Simulation summary

TaAl (C2/m) by PBEsol → mean Ta-site bond distance (CN = 12) 2.868 Å